We ran DFT (PBEsol) on the band of the antisymmetric C-H stretch of CH2 bonded to C and N (the lower in wavenumber of 2 such; one mode per cell) at the reacting site before the step (O)2Hf(NEtMe)2* + H2O → (O)2Hf(NEtMe)(OH)* + HNEtMe (earlier: Hf(NEtMe)4 binds at O-H and loses NEtMe as HNEtMe, then the grafted group loses NEtMe as HNEtMe to another O-H) on a-SiO<sub>2</sub> terminated by OH at an areal density of 4.1 nm⁻² (lateral cell size 1.5 nm²) (remark: not checked against measurements; one small patch, and a learned potential made the glass; rough, from few k-points) and found that its per-cell infrared absorption intensity summed over x and y in the surface plane is 62 km/mol. When the band of the antisymmetric Mo-Cl stretch of Cl bonded to Mo and Ru (one mode per cell) at the reacting site after the step MoCl4* → MoCl3* + Cl* (earlier: MoCl5 dissociates at its bond to Cl) on uncovered (0001) face of ruthenium (lateral cell size 1.0 nm²) is calculated with r2SCAN+rVV10 (remark: not checked against measurements; the product may have lower forms), the absolute IR intensity A per cell (E-field perpendicular to the surface) is 1.4 km/mol. When the band of the Si-N stretch of NH bonded to Ru and Si (one mode per cell) at the reacting site after the step N-H* + RuCp2 → N-Ru(C5H5)* + CpH on β-Si3N4(0001) with 6.0 NH2 and 6.0 NH per nm² (1.5 nm² cell) is calculated with DFT (PBEsol) (remark: not checked against measurements; the product may have lower forms; rough, from few k-points), the per-cell infrared absorption intensity summed over x and y in the surface plane is 2.8 km/mol. We ran r2SCAN+rVV10 on the band of the Ru-C stretch of CH bonded to two C and Ru (mixed with the antisymmetric Hf-O stretch of O bonded to three Hf and Ru; symmetric Hf-O stretch of O bonded to two Hf and Ru; one mode per cell) at the reacting site after the step O-H* + RuCp2 → O-Ru(C5H5)* + CpH on (-111) facet of monoclinic HfO<sub>2</sub> hydroxylated to 2.3 terminal and 2.3 bridging OH sites per nm² (lateral cell size 1.3 nm²) (remark: not checked against measurements; the product may have lower forms; less sure, as it couples to atoms that were held) and found that its absolute IR intensity A per cell (E-field perpendicular to the surface) is 0.1 km/mol.